{"formula": "reaction Ir(cod)(Cp)* + H* → Ir(cod)* + CpH* on Ir(211)", "case": "cod: 1,5-cyclooctadiene", "xc": "harmonic transition-state theory on optB88-vdW//rev-vdW-DF2", "remark": "the same calculation in rev-vdW-DF2 missed its lab check on barriers; the path may rise further; only an estimate, as no saddle converged", "log10 k_fwd (s⁻¹ per site, unit coverages) at 200 °C": 0.9, "log10 k_fwd (s⁻¹ per site, unit coverages) at 300 °C": 3.0, "log10 k_fwd (s⁻¹ per site, unit coverages) at 400 °C": 4.4, "log10 of the reverse rate coefficient in s⁻¹ per surface site at 300 °C, for unit coverages of the reacting species": -25.0}
{"formula": "reaction SiN(C(CH3)(NCH3))(CH3)* → Me-amd* + Si* on Ni/Si-terminated NiSi(111)", "case": "Me-amd: N,N'-dimethylacetamidinate", "xc": "harmonic transition-state theory on r2SCAN+rVV10//rev-vdW-DF2", "remark": "the same calculation in rev-vdW-DF2 missed its lab check on barriers; the surface itself rearranges", "log₁₀ of the forward rate constant k_f (s⁻¹) at 200 °C": 5.2, "log₁₀ of the forward rate constant k_f (s⁻¹) at 300 °C": 6.5, "log₁₀ of the forward rate constant k_f (s⁻¹) at 400 °C": 7.4, "log10 of the reverse rate coefficient in s⁻¹ per surface site at 300 °C, for unit coverages of the reacting species": 3.8}
{"formula": "loss of one I atom from adsorbed ScI3 to the Al/Sc-terminated Al3Sc(111) surface, leaving ScI2* and I*", "xc": "harmonic transition-state theory on rev-vdW-DF2", "remark": "this method missed its lab check on barriers", "log₁₀ of the forward rate constant k_f (s⁻¹) at 200 °C": 5.0, "log₁₀ of the forward rate constant k_f (s⁻¹) at 300 °C": 6.3, "log₁₀ of the forward rate constant k_f (s⁻¹) at 400 °C": 7.2, "log10 of the reverse rate coefficient in s⁻¹ per surface site at 300 °C, for unit coverages of the reacting species": 11.7, "log10 of the reactive sticking probability at 300 °C": 0.0}
{"formula": "cleavage of one Al–F bond in adsorbed Al(N(CH3)2)F2 to give adsorbed Al(N(CH3)2)F and F on Al-terminated RuAl(100)", "xc": "harmonic transition-state theory on r2SCAN+rVV10//rev-vdW-DF2", "remark": "the same calculation in rev-vdW-DF2 missed its lab check on barriers", "log₁₀ of the forward rate constant k_f (s⁻¹) at 200 °C": -1.4, "log₁₀ of the forward rate constant k_f (s⁻¹) at 300 °C": 1.0, "log₁₀ of the forward rate constant k_f (s⁻¹) at 400 °C": 2.8, "log10 of the reverse rate coefficient in s⁻¹ per surface site at 300 °C, for unit coverages of the reacting species": 9.3, "log10 of the reactive sticking probability at 300 °C": 0.0}
{"formula": "reaction cyclo[C(CHC)CHCHCHCH]* → CHCHCHC(CH)CHC* on Ru(0001) precovered with 2.0 CN per nm²", "case": "slab area 1.02 × 10⁻¹⁴ cm² per cell", "xc": "harmonic transition-state theory on optB88-vdW//rev-vdW-DF2", "remark": "the same calculation in rev-vdW-DF2 missed its lab check on clean surfaces' barriers", "log₁₀ of the forward rate constant k_f (s⁻¹) at 200 °C": 2.2, "log₁₀ of the forward rate constant k_f (s⁻¹) at 300 °C": 4.1, "log₁₀ of the forward rate constant k_f (s⁻¹) at 400 °C": 5.4, "decadic logarithm of the backward rate coefficient in s⁻¹ at 300 °C": 8.7}
{"formula": "the reaction Rh(cod)* → Rh* + cod* on Rh(211)", "case": "cod: 1,5-cyclooctadiene", "xc": "harmonic transition-state theory on rev-vdW-DF2", "remark": "this method missed its lab check on barriers; DFT didn't follow the whole path", "log₁₀ of the forward rate constant k_f (s⁻¹) at 200 °C": -1.9, "log₁₀ of the forward rate constant k_f (s⁻¹) at 300 °C": 0.5, "log₁₀ of the forward rate constant k_f (s⁻¹) at 400 °C": 2.3, "log10 of the reverse rate coefficient in s⁻¹ per surface site at 300 °C, for unit coverages of the reacting species": 2.5}
{"formula": "loss of one H atom from adsorbed CHOH to the Al/Rh-terminated RhAl(110) surface, leaving HCO* and H*", "xc": "harmonic transition-state theory on rev-vdW-DF2", "remark": "this method missed its lab check on barriers", "log₁₀ of the forward rate constant k_f (s⁻¹) at 200 °C": 10.8, "log₁₀ of the forward rate constant k_f (s⁻¹) at 300 °C": 11.2, "log₁₀ of the forward rate constant k_f (s⁻¹) at 400 °C": 11.5, "log10 of the reverse rate coefficient in s⁻¹ per surface site at 300 °C, for unit coverages of the reacting species": 3.8}
{"formula": "reaction Co(EtCp)* + H* → Co* + EtCpH* on Al/Co-terminated CoAl(110)", "case": "EtCpH: 1-ethylcyclopentadiene", "xc": "harmonic transition-state theory on rev-vdW-DF2", "remark": "this method missed its lab check on barriers; the saddle is only one stage's, and another may be higher; DFT didn't follow the whole path", "log10 k_fwd (s⁻¹ per site, unit coverages) at 200 °C": -10.6, "log10 k_fwd (s⁻¹ per site, unit coverages) at 300 °C": -6.8, "log10 k_fwd (s⁻¹ per site, unit coverages) at 400 °C": -4.2}